{"formula": "SnSr2O2S2", "sg": "C2/m", "xc": "r2SCAN", "computed Eg (direct) [eV]": 2.993}
{"formula": "LaAlS3", "sg": "Pm-3m", "xc": "HSE06", "computed Eg (direct) [eV]": 1.223}
{"formula": "Sn4CdMgO6", "sg": "Pm", "case": "(001)-plane biaxial strain: +2%", "xc": "LDA", "computed Eg (direct) [eV]": 1.009}
{"formula": "Ca2Cs4Cl4IBr3", "sg": "Amm2", "case": "uniaxial [010] strain of +0.5%", "xc": "HSE06", "computed Eg (direct) [eV]": 5.451, "elastic strain energy [meV atom⁻¹]": 0.056, "longitudinal stress in uniaxial tension (+) or compression (−) [GPa]": 0.132}
{"formula": "chalcopyrite CuBSe2", "xc": "DD-r²SCANH", "computed Eg (direct) [eV]": 2.404, "median energy of optical transitions [eV]": 5.874}
{"formula": "HgPb2S2Cl2", "sg": "C2/m", "case": "(001)-plane biaxial strain: +3%", "xc": "SG4", "computed Eg (direct) [eV]": 2.272}
{"formula": "RbAgF6", "sg": "R-3m", "xc": "HSE06", "remark": "doubtful: two programs disagree under PBEsol", "computed Eg (direct) [eV]": 3.724}
{"formula": "SnSr3Se", "sg": "Pm-3m", "xc": "HSE12s", "computed Eg (direct) [eV]": 0.313}